At the DFT-r2SCAN level, Ta2Ni3Si (P63/mmc) shows an E<sub>form</sub> of -0.5 eV per atom.
According to HSE06+D3, HgS<sub>2</sub>O<sub>7</sub> (P2<sub>1</sub>/c, No. 14) has an E<sub>form</sub> of -1.1 eV per atom.
According to DFT-PBE, Ba2Ir3PtSn4 (P4mm) has an E<sub>form</sub> of -0.5 eV per atom.
At the DFT-r2SCAN level, PaSb (Fm-3m, No. 225) shows an E<sub>form</sub> of -0.5 eV per atom.
At the DFT-r2SCAN level, LuNiGaGe2 (Cmmm) shows an E<sub>form</sub> of -0.5 eV per atom.
At the r2SCAN+rVV10 level, Cs3Cu2I5 (Pnma) shows an E<sub>form</sub> of -1.2 eV per atom.
According to DFT-r2SCAN, PtMg<sub>4</sub>O<sub>6</sub> (C2/m, No. 12) has an E<sub>form</sub> of -2.3 eV per atom.
At the DFT-r2SCAN level, GaAlO3 (R3c) shows an E<sub>form</sub> of -2.7 eV per atom.